DFT results

## GaN (gallium nitride) (P6₃mc, No. 186), As substituting for N at an a-type threading edge dislocation (TED), Burgers vector 1/3⟨11-20⟩, line along [0001], glide plane (1-100), core structure: 5/7 ring, one defect per 10.4 Å of line
DFT (r2SCAN) results
remark: this method missed its lab check in Si
E_b to the dislocation, attraction positive, E_F − E_VBM = 51% of E_g, q = +2 at the core and 0 in the bulk: 2.90 eV
defect–dislocation interaction energy at defect charge q = +1, with attraction counted as positive: 4.08 eV
defect–dislocation interaction energy at defect charge q = 0, with attraction counted as positive: 2.63 eV

## Si (silicon) (Fd3̄m, No. 227), Cu interstitial at the 90° Shockley partial dislocation, Burgers vector 1/6⟨112⟩, line along ⟨110⟩, glide plane (111), core structure: glide set, with the double-period reconstruction, one defect per 15.4 Å of line
DFT (r2SCAN) results
remark: this method missed its lab check
segregation energy to the dislocation with E_F at VBM + 0.07 eV, sign chosen so that positive means attraction: 0.39 eV
segregation energy to the dislocation with E_F at VBM + 0.59 eV, sign chosen so that positive means attraction: 0.39 eV

## Cu (copper) (Fm3̄m, No. 225), Si solute substituting for Cu at the 60° dislocation with Burgers vector 1/2⟨110⟩, b = 1/2⟨110⟩, line direction ⟨110⟩, slip plane (111), defect spacing of 7.6 Å along the line
DFT-PBEsol results
remark: the same calculation in r2SCAN missed its lab check
binding energy to the dislocation (positive = attractive): 0.14 eV

## Ge (germanium) (Fd3̄m, No. 227), H interstitial at the 90° Shockley partial dislocation, Burgers vector 1/6⟨112⟩, line along ⟨110⟩, glide plane (111), core structure: glide set, with the double-period reconstruction, one defect per 16.1 Å of line
dielectric-dependent r2SCAN hybrid on r2SCAN geometries results
remark: the same calculation in r2SCAN missed its lab check in Si; an electronic state is unsure
segregation energy from the bulk (charge state +1) to the dislocation core (charge state -1), Fermi level at mid-gap, sign chosen so that positive means attraction: 0.54 eV

## Mo (molybdenum) (Im3̄m, No. 229), Mo in an interstitial site at the mixed dislocation with b = (1/2)⟨111⟩ and a 71° angle between line and Burgers vector, b = 1/2⟨111⟩, line direction ⟨111⟩, slip plane (110), defect spacing of 8.1 Å along the line
RPBE on PBEsol geometries results
remark: the same calculation in r2SCAN missed its lab check in other metals; may not be converged with the cell's size
binding energy to the dislocation (positive = attractive): 6.52 eV

## W (tungsten) (Im3̄m, No. 229), niobium on the tungsten site at a pure edge dislocation with Burgers vector along ⟨100⟩, b = ⟨100⟩, line direction ⟨011⟩, slip plane (011), defect spacing of 8.9 Å along the line
r2SCAN on PBEsol geometries results
remark: this method missed its lab check
binding energy to the dislocation (positive = attractive): 0.58 eV

## Ir (iridium) (Fm3̄m, No. 225), Sc solute substituting for Ir at the 60° dislocation with Burgers vector 1/2⟨110⟩, b = 1/2⟨110⟩, line direction ⟨110⟩, slip plane (111), defect spacing of 8.1 Å along the line
DFT-PBEsol results
remark: the same calculation in r2SCAN missed its lab check in other metals
binding energy to the dislocation (positive = attractive): 0.90 eV

## SiC (silicon carbide) (P6₃mc, No. 186), substitutional Ti on the Si site at the Si-core 30° Shockley partial in the basal plane, 4H polytype, Burgers vector 1/3⟨1-100⟩, line along ⟨11-20⟩, glide plane (0001), core structure: glide set, with its core atoms paired along the line, one defect per 12.3 Å of line
dielectric-dependent r2SCAN hybrid on r2SCAN geometries results
remark: the same calculation in r2SCAN missed its lab check in Si
defect–dislocation interaction energy at defect charge q = 0, with attraction counted as positive: 0.64 eV

## Ru (ruthenium) (P6₃/mmc, No. 194), Ga_Ru at the prismatic ⟨a⟩ edge dislocation, b = 1/3⟨11-20⟩, ξ ∥ [0001], gliding on (11̄00), periodic images of the defect 8.5 Å apart along the line
DFT-PBEsol results
remark: the same calculation in r2SCAN missed its lab check in other metals
binding energy to the dislocation (positive = attractive): 1.13 eV

## GaAs (gallium arsenide) (F4̄3m, No. 216), substitutional Mn on the Ga site at the As-core 30° Shockley partial, Burgers vector 1/6⟨112⟩, line along ⟨110⟩, glide plane (111), core structure: glide set, with its core atoms paired along the line, one defect per 16.0 Å of line
DFT (r2SCAN) results
remark: this method missed its lab check in Si
defect–dislocation interaction energy at defect charge q = 0, with attraction counted as positive: 0.65 eV

## AlN (aluminum nitride) (P6₃mc, No. 186), In substituting for Al at an a-type threading edge dislocation (TED), Burgers vector 1/3⟨11-20⟩, line along [0001], glide plane (1-100), core structure: 4 ring, one defect per 10.0 Å of line
DFT (r2SCAN) results
remark: this method missed its lab check in Si; the clean core has a lower form, which was corrected for
defect–dislocation interaction energy at defect charge q = 0, with attraction counted as positive: 1.89 eV

## Ni (nickel) (Fm3̄m, No. 225), Ru_Ni at the 1/2⟨110⟩ edge dislocation, b = 1/2⟨110⟩, line direction ⟨112⟩, slip plane (111), defect spacing of 8.7 Å along the line
RPBE results
remark: the same calculation in r2SCAN missed its lab check
binding energy to the dislocation (positive = attractive): 0.19 eV

## Rh (rhodium) (Fm3̄m, No. 225), Si solute substituting for Rh at the 60° dislocation with Burgers vector 1/2⟨110⟩, b = 1/2⟨110⟩, line direction ⟨110⟩, slip plane (111), defect spacing of 8.0 Å along the line
DFT-PBEsol results
remark: the same calculation in r2SCAN missed its lab check in other metals
binding energy to the dislocation (positive = attractive): 0.60 eV

## Nb (niobium) (Im3̄m, No. 229), Mn_Nb at the 1/2⟨111⟩ edge dislocation, b = 1/2⟨111⟩, line direction ⟨112⟩, slip plane (110), defect spacing of 8.0 Å along the line
RPBE on PBEsol geometries results
remark: the same calculation in r2SCAN missed its lab check in other metals
binding energy to the dislocation (positive = attractive): 0.59 eV

## Ta (Im-3m), Ru on Ta's site at the 1/2⟨111⟩ edge dislocation, Burgers vector 1/2⟨111⟩, line along ⟨112⟩, glide plane (110), one defect per 8.0 Å of line
RPBE on PBEsol geometries results
remark: the same calculation in r2SCAN missed its lab check
binding energy to the dislocation (positive = attractive): 0.25 eV